According to HSE06 ΔSCF on r²SCAN geometries, an O atom (neighbours Ga at 1.97 Å (which has 4 O), In at 2.17 Å (5 O), In at 2.22 Å (6 O), In at 2.24 Å (5 O); 2.65 Å from the defect) at an O vacancy (charge 0; the missing O was bonded to 4 In; nearest metals In at 1.8 Å, In at 1.9 Å, In at 2.4 Å, In at 2.5 Å and Ga at 3.5 Å) in amorphous In-Ga-O with In:Ga = 2:1 (remark: not checked against measurements; a learned potential made the glass) has an O 1s chemical shift in binding energy, referenced to the average of all O sites in the defect-free film of 0.71 eV.
At the HSE06 ΔSCF on r²SCAN geometries level, an O atom (of a hydroxyl; neighbours Ga at 1.88 Å (which has 4 O), In at 2.22 Å (5 O); H at 0.978 Å; 0.98 Å from the defect) at interstitial H (charge +1; as a hydroxyl; nearest metals Ga at 2.3 Å, Zn at 2.5 Å, In at 2.6 Å, Ga at 3.0 Å and In at 3.2 Å) in amorphous 2:3:1 indium-gallium-zinc oxide (remark: a learned potential made the glass; without the cell's charged background, about 0.2 eV higher per unit of positive charge) shows an O 1s chemical shift in binding energy, referenced to the average of all O sites in the defect-free film of 1.79 eV.
At the PBEsol ΔSCF on r²SCAN+rVV10 geometries level, an O atom (in C4H10AlO3; bonded to 2 O) of the adsorbed product of the step O-AlEt2* + O3 → O-AlEt(OOOEt)* (earlier: AlEt3 monomer binds at O-H and loses Et as C2H6) on α-cristobalite SiO₂ (101) with silanol number αOH = 4.9 nm⁻² (single silanols) (at a coverage of 0.61/nm²) (remark: not checked against measurements; the product may have lower forms; less sure, as electrons probably drifted into a level that the hole pulls down) shows an O 1s chemical shift relative to O with 2 O neighbors in gas-phase O₃ of -7.30 eV.